DFT results

## In5NiLa (P4/mmm)
r2SCAN results
NN Ni–In separation: 2.74 angstrom
NN La–In separation: 3.29 angstrom